Calculated properties

compound, system, theory, remark, Hirshfeld moment of Cs [μB], net spin moment [μB]
one Cs atom on free-standing graphene with a six-atom hole (one ring) whose 6 rim atoms each carry one F, where it lands, r2SCAN+rVV10, the spin state depends on the k-mesh, 0.00, 0.63